With BLYP, we obtain for MgBe<sub>3</sub>O<sub>4</sub> (space group P6<sub>3</sub>mc, no. 186) (remark: doubtful: it includes the strain energy of another functional's geometry) an energy of mixing from BeO and MgO in the P63mc structure of 74.96 meV/atom.